First-principles data

Q: What does a mean-field microkinetic model on optB88-vdW//rev-vdW-DF2 (worse than guessing on published processes) give for thermal ALD of TiSi2 on Si-terminated C54 TiSi2(111) using Ti(C6H6)2 followed by SiH2I2 (doses: 10 Pa for 2 s then 100 Pa for 10 s, with 5 s purges) (remark: this model missed its lab check; the model has no sink for the precursor's carbon, so any that stays limits growth; saturation is unsure, as dense layers rebuild the surface; no growth of TiSi2, with solid C favoured; that may be false, as this functional puts deposition too far uphill)?
A: The net Si growth per cycle at 400 °C is 0.00 atoms/nm² and the net Ti growth per cycle at 400 °C is 0.00 atoms/nm².

Q: What does a mean-field microkinetic model on rev-vdW-DF2 (worse than guessing on published processes) give for the thermal ALD cycle W(CH3)6 → purge → Si3H8 → purge for WSi2 on Si-terminated WSi2(112) of the tetragonal phase (doses: 10 Pa for 2 s then 100 Pa for 10 s, with 5 s purges) (remark: this model missed its lab check; growth from the precursor alone may be false; the model has no sink for the precursor's carbon, so any that stays limits growth; saturation is unsure, as dense layers rebuild the surface; no growth of WSi2, with solid C favoured; that may be false, as this functional puts deposition too far uphill; the precursor alone deposits more if its residues can form a compound; not yet steady)?
A: The net Si growth per cycle at 300 °C is 0.12 atoms/nm² and the net W growth per cycle at 300 °C is 0.058 atoms/nm².